* HfSSe, sheet: DFT (r2SCAN) hole mass (harmonic mean over directions) 0.229 m_e
* Pb8SeSTe6 (P-1): DFT (LDA) (remark: doubtful: the result may have an error that comes from the set-up or the analysis) hole mass (harmonic mean over directions) 0.078 m_e
* BeCd2ZnS4 (R3m): DFT (r2SCAN) hole mass (harmonic mean over directions) 0.503 m_e
* Cs3KNa2As2 (C2/m): DFT (r2SCAN) (remark: doubtful) hole mass (harmonic mean over directions) 1.403 m_e